Crystal	Symmetry	System	Method	Remark	Result
Mg₅VRh₆	Cmmm, No. 65	(010)-oriented surface, 19.4 Å film	DFT-r2SCAN	-	work function φ 3.97 eV
Sr₃PdGa₃	P1̄, No. 2	-	DFT-HSE06	-	N(E) within ~0.4 eV of E_F 0.566 states/eV per atom
YAuBi₂	P4/mmm, No. 123	neutral antisite gold on the yttrium sublattice, 32-atom cell, from the pure elements	DFT (LDA)	doubtful: it includes the strain energy of another functional's geometry	formation energy 2.80 eV
Ca4IrO6	R-3c	Fe substituting for Ir, 1 in 4	SOGGA11	-	total spin moment per cell 5 μB; largest on-site spin moment 1.768 μB
ScZr₅Ru₄	P4/mmm, No. 123	(110)-oriented surface, 9.2 Å film	DFT-r2SCAN	-	calculated bandgap energy 0.00 eV
PbSn₂Te₃	Immm, No. 71	(100)-oriented surface, 6.7 Å film	DFT-HSE06	doubtful	work function φ 4.41 eV
Hf₄TeS	Amm2, No. 38	-	DFT-r2SCAN	-	N(E) within ~0.4 eV of E_F 0.382 states/eV per atom
YVO4	I41/amd	Sn substituting for V, 1 in 6	LDA+U	-	total spin moment per cell 0.965 μB; largest on-site spin moment 0.136 μB
In₂TeSe	Cm, No. 8	2D form, 2 layers	r2SCAN+D4	-	hole conductivity effective mass (directional harmonic mean) 7.305 m_e
Sr3CoRuO6	R-3c	Ta substituting for Ru, 1 in 4	r2SCAN+rVV10	-	total spin moment per cell 17 μB; largest on-site spin moment 2.594 μB
Ag2ZnSiTe4	I-42m	B substituting for Si, 1 in 5	rev-vdW-DF2	-	calculated gap between the highest occupied and lowest unoccupied levels 0.000 eV
Sc₅BiTe₄	Immm, No. 71	-	r2SCAN+SOC	-	N(E) within ~0.4 eV of E_F 0.727 states/eV per atom
TaWMo₂	Imm2, No. 44	(010)-oriented surface, 9.0 Å film	r2SCAN+SOC	-	work function φ 4.63 eV
CuBS₂	I4̄2d, No. 122	sodium substituting for copper, 1 in 10	N12	doubtful: it includes the strain energy of another functional's geometry	substitution energy -0.37 eV
MgTiNi	P4/nmm, No. 129	-	PET-OMat-S (machine-learned potential)	without LO-TO splitting	highest-frequency Γ mode without LO–TO splitting 295 cm⁻¹
SrInAlGe₂	P3m1, No. 156	-	DFT-r2SCAN	-	lattice parameter a 4.372 Å; c 7.555 Å; ρ_calc 4.974 g/cm3; ⟨d_NN⟩ 2.760 Å; min. internuclear distance 2.647 Å
HgZnO₂	R3̄m, No. 166	-	DFT-r2SCAN	-	volume 13.5 Å3/atom
EuFe2Si2	I4/mmm	-	DFT-r2SCAN	doubtful: it relaxed to a cell whose proportions differ from the given one's by over 8%	magnetic moment 2.24 μB/atom
MgIn₂	C2/c, No. 15	(001)-oriented surface, 20.6 Å film	DFT-HSE06	-	work function φ 3.90 eV
SrZnOTe	P63mc	(11-20) surface, 6.2 Å film	DFT-HSE06	-	⟨d_NN⟩ 2.156 Å; slab thickness between the outermost nuclei 4.709 Å; min. internuclear distance 1.828 Å
ScInZnSe₃	P2₁/m, No. 11	(010)-oriented surface, 3.9 Å film	DFT-HSE06	-	calculated bandgap energy 2.82 eV
nickel dioxide (NiO₂)	R3̄m, No. 166	2D form, 4 layers	TASK	-	electron affinity (EA) 7.00 eV
Mg₂SeS	P4̄m2, No. 115	-	DFT-HSE06	-	θ_D from elastic constants 306.7 K
Ta₃Nb₅Co₈	Cm, No. 8	-	r2SCAN+rVV10	-	N(E) within ~0.4 eV of E_F 0.649 states/eV per atom